{"formula": "CSi₃(11-20) surface", "sg": "R3m", "case": "slab thickness = 10.0 Å", "xc": "PBEsol", "density of states within about 0.2 eV of the Fermi level [states/eV per atom]": 0.311}
{"formula": "Ni₂InSb(100) surface", "sg": "Pmn2₁", "case": "slab thickness = 3.8 Å", "xc": "r2SCAN", "density of states within about 0.2 eV of the Fermi level [states/eV per atom]": 0.691}
{"formula": "FeMn(110) surface", "sg": "Pm-3m", "case": "slab thickness = 5.9 Å", "xc": "r2SCAN", "remark": "doubtful: the cells may differ in a second way, such as a distortion that only some of them made, so their differences needn't come from the stated change", "density of states within about 0.2 eV of the Fermi level [states/eV per atom]": 0.918}
{"formula": "rock salt titanium nitride(001) surface", "sg": "Fm-3m", "case": "slab thickness = 4.2 Å", "xc": "PBE", "density of states within about 0.2 eV of the Fermi level [states/eV per atom]": 0.534}
{"formula": "MoGaSi", "sg": "P3212", "case": "(0001) surface, 8.8 Å film", "xc": "RPBE", "density of states within about 0.2 eV of the Fermi level [states/eV per atom]": 0.660}
{"formula": "TiCu", "case": "(11-20)-oriented film, thickness ~8 Å, W replacing the outermost Ti atoms", "xc": "PBE", "density of states within about 0.2 eV of the Fermi level [states/eV per atom]": 1.005}
{"formula": "LiIn", "sg": "Pm-3m", "case": "(110) surface, 14.2 Å film", "xc": "PBEsol", "density of states within about 0.2 eV of the Fermi level [states/eV per atom]": 0.281}
{"formula": "hafnium nitride(10-10) surface", "sg": "P6₃/mmc", "case": "slab thickness = 5.5 Å", "xc": "LDA", "remark": "doubtful", "density of states within about 0.2 eV of the Fermi level [states/eV per atom]": 0.332}
{"formula": "ThCr2Si2-type LaPd₂As₂(100) surface", "case": "slab thickness = 8.7 Å", "xc": "r2SCAN", "density of states within about 0.2 eV of the Fermi level [states/eV per atom]": 0.502}
{"formula": "HfZrTiSe₆", "sg": "Cm", "case": "two-dimensional structure, 1 layer thick", "xc": "PBE+D3(BJ)", "remark": "doubtful", "density of states within about 0.2 eV of the Fermi level [states/eV per atom]": 0.137}
{"formula": "titanium monosilicide", "sg": "Cmmm", "xc": "PBE", "density of states within about 0.2 eV of the Fermi level [states/eV per atom]": 0.541, "mean Fermi velocity [10⁵ m/s]": 4.410}
{"formula": "IrSi₂(111) surface", "sg": "Fm-3m", "case": "slab thickness = 16.4 Å", "xc": "LDA", "density of states within about 0.2 eV of the Fermi level [states/eV per atom]": 0.430}
{"formula": "HfTa₂C₃(001) surface", "sg": "I4/mmm", "case": "slab thickness = 13.5 Å", "xc": "r2SCAN+SOC", "density of states within about 0.2 eV of the Fermi level [states/eV per atom]": 0.304}
{"formula": "chromium disulfide(110) surface", "sg": "I-42d", "case": "slab thickness = 9.0 Å", "xc": "PBE", "density of states within about 0.2 eV of the Fermi level [states/eV per atom]": 0.362, "spin polarisation near the Fermi level [%]": 96.90, "largest spin moment on one atom [μB]": 2.789}
{"formula": "Sr-122", "sg": "I4/mmm", "xc": "PW91", "density of states within about 0.2 eV of the Fermi level [states/eV per atom]": 0.570}
{"formula": "AgCuIn4", "sg": "I422", "case": "(100) surface, 13.8 Å film", "xc": "vdW-DF2", "density of states within about 0.2 eV of the Fermi level [states/eV per atom]": 0.461}